With DFT (r2SCAN), we obtain for LiGdCu2Sb2 in P-3m1 a density of 7.49 g/cm³, an energy above competing phases of 12 meV/atom, a cohesive energy of 3.70 eV/atom and a states at Fermi level of 0.07 per eV per atom.